elemental silicon, Ga on a lattice site adjacent to a vacancy, global-minimum configuration found for each charge state; HSE06 (remark: the spin is unsure); (0/-1) charge transition level above the VBM at -1.5% hydrostatic volume change 0.660 eV; (0/-1) charge transition level above the VBM at +1.5% hydrostatic volume change 0.664 eV; (0/-1) transition level above the valence band maximum under +2% biaxial (001) in-plane strain, for the lowest-energy orientation 0.563 eV; (0/-1) charge transition level above the VBM at -1% strain under uniaxial stress along [110], most favorable defect orientation 0.654 eV; (0/-1) charge transition level above the VBM at +1% strain under uniaxial stress along [110], most favorable defect orientation 0.643 eV